SrZnSbF [P4/nmm] by r2SCAN → volume 21.8 Å³ per atom
1T-RhTe2 by r2SCAN → spin polarisation of the current, negative for the minority spin 0.00 %, lowest plasma frequency of any direction 4.41 eV, highest plasma frequency of any direction 5.82 eV, resistivity times mean free path 12.6 10⁻¹⁶ Ω m², resistivity times mean free path, along the best axis 10.9 10⁻¹⁶ Ω m², resistivity times mean free path, along the worst axis 18.5 10⁻¹⁶ Ω m²